First-principles data

clean Cu(111) surface, Br atom (bonded to 3 Cu of the surface; one of 3 alike) of reacted SbBr3 (split into Sb (on Cu) and 3 × Br (on Cu)), coverage 1.14 × 10¹⁴ cm⁻² by r2SCAN+rVV10 (remark: other products may be lower) => shortest Br–Cu bond length to the surface 2.47 Å, largest Br(adsorbate)–Cu(surface) bond distance 2.55 Å, height h above the top non-H atom of the adsorbate-free slab 2.1 Å